crystal; case; theory; remark; log10 of the unblocked reaction probability per gas-surface encounter at 300 °C (no blocking by the layer)
Al(CH₃)₂Cl* → Al(CH₃)₂* + Cl* on the Al-terminated Al₃Ta(110) surface with 8.6 CH₃O/nm² preadsorbed; 1.4 nm² of surface per periodic cell; harmonic transition-state theory on RPBE//rev-vdW-DF2; "the layer has a lower arrangement that the search missed; the saddle has no imaginary mode on a rigid slab; the surface itself rearranges; the layer rearranges into a higher form than its reference, and a lower one may exist; may be too fast, as any rise to the separated fragments isn't counted"; -43.8